DFT results

According to transition-state theory on r2SCAN+rVV10, the reaction O-Co(C5H5)* + H2S → O-Co(SH)* + CpH (co-reactant's ligand exchange; following O-H* + CoCp2 → O-Co(C5H5)* + CpH; the grafted Co is bonded to one O and one OH of the surface) on α-cristobalite SiO2(101) with 4.9 Q3 silanols (single Si-OH) per nm² (1.63 nm² supercell) (remark: this method missed its lab check on barriers; a higher saddle may lie on the way; a spin crossing wasn't calculated; the products lie above the transition state; the reference surface isn't in its lowest form) has a log10 of the rate coefficient in s⁻¹ for crossing the barrier out of the adsorbed state at 100 °C of 4.6, a log10 of the rate coefficient in s⁻¹ for crossing the barrier out of the adsorbed state at 200 °C of 6.3, a log10 of the rate coefficient in s⁻¹ for crossing the barrier out of the adsorbed state at 300 °C of 7.4 and a log10 of the rate coefficient in s⁻¹ for crossing the barrier out of the adsorbed state at 400 °C of 8.2.
At the transition-state theory on HSE06-D3(BJ)//r2SCAN+rVV10 level, the reaction N-H* + B(OiPr)3 → N-B(OiPr)2* + iPrOH (first ligand exchange) on β-Si3N4(0001) slab with 6.0 NH2 and 6.0 NH surface sites per nm² (cell area 1.50 nm²) (remark: r2SCAN+rVV10 missed its lab check on barriers; a higher saddle may lie on the way) shows a common logarithm of the rate coefficient in s⁻¹ for reaction from the adsorbed state at T = 100 °C of -5.6, a common logarithm of the rate coefficient in s⁻¹ for reaction from the adsorbed state at T = 200 °C of -1.8, a common logarithm of the rate coefficient in s⁻¹ for reaction from the adsorbed state at T = 300 °C of 0.7 and a common logarithm of the rate coefficient in s⁻¹ for reaction from the adsorbed state at T = 400 °C of 2.5.